DFT results

We ran r2SCAN+D4 on yttrium copper iodide (YCuI4) (#12) and found that its volumetric mass density is 4.94 g/cc and its energy above the convex hull of competing phases is 35 meV per atom.

We ran r2SCAN on tantalum niobium carbide (TaNb2C2) (#166) and found that its volumetric mass density is 10.07 g/cc, its energy above the convex hull of competing phases is 31 meV per atom, its E_coh per atom is 7.86 eV atom⁻¹ and its electronic density of states at the Fermi level N(E_F) is 0.32 per eV per atom.

We ran r2SCAN on L11 NiCu (R-3m) and found that its volumetric mass density is 9.33 g/cc, its energy above the convex hull of competing phases is 39 meV per atom, its E_coh per atom is 4.23 eV atom⁻¹ and its electronic density of states at the Fermi level N(E_F) is 0.58 per eV per atom.

When lizardite (Mg3Si2O5(OH)4) (#157) is calculated with r2SCAN, the volumetric mass density is 2.59 g/cc, the energy above the convex hull of competing phases is -9 meV per atom and the E_coh per atom is 5.16 eV atom⁻¹. Measurements on it find a density of 2.57 g/cm³ (lizardite).

When In6IrO12 (R-3) is calculated with r2SCAN, the volumetric mass density is 7.66 g/cc, the energy above the convex hull of competing phases is 22 meV per atom and the E_coh per atom is 4.52 eV atom⁻¹.

We ran r2SCANh on Pt35SnS36 (Pmmm) and found that its volumetric mass density is 9.97 g/cc and its energy above the convex hull of competing phases is 32 meV per atom.

We ran r2SCAN on potassium chromium sulfide (KCr20S32) (#8) and found that its volumetric mass density is 3.20 g/cc, its energy above the convex hull of competing phases is 50 meV per atom, its E_coh per atom is 4.11 eV atom⁻¹ and its electronic density of states at the Fermi level N(E_F) is 0.32 per eV per atom.

When intermetallic CsU2Pt4 (#71) is calculated with r2SCAN, the volumetric mass density is 13.53 g/cc, the E_coh per atom is 5.43 eV atom⁻¹ and the electronic density of states at the Fermi level N(E_F) is 0.749 per eV per atom.

We ran r2SCAN on K6Pt2(HSO3)(HSeO3)(SO3)2Cl4 (P1) and found that its volumetric mass density is 3.34 g/cc, its energy above the convex hull of competing phases is 110 meV per atom and its E_coh per atom is 3.92 eV atom⁻¹.

When monoclinic Y2O3 is calculated with r2SCAN+rVV10, the volumetric mass density is 5.50 g/cc, the energy above the convex hull of competing phases is 22 meV per atom and the E_coh per atom is 7.35 eV atom⁻¹. Measurements on it find a density of 5.41 g/cm³ (monoclinic, theoretical (X-ray) density). Measurements on Y2O3 (Ia-3) find a cohesive energy of 6.92 eV per atom.

We ran r2SCAN+rVV10 on Ba6Sb2Te3 (R-3c) and found that its volumetric mass density is 5.10 g/cc, its energy above the convex hull of competing phases is 185 meV per atom and its E_coh per atom is 4.00 eV atom⁻¹.

We ran r2SCAN+U on zinc tungsten oxide (ZnWO4) (#63) and found that its volumetric mass density is 6.55 g/cc and its energy above the convex hull of competing phases is 78 meV per atom. In the lab, ZnWO4 (sanmartinite (wolframite type), P2/c) shows a density of 7.872 g/cm³ (298 K, X-ray density, X-ray diffraction).